{"formula": "Au2InSn", "sg": "P-6m2", "case": "3 + 3 superlattice", "xc": "DFT (r2SCAN)", "calculated band gap Eg [eV]": 0.00}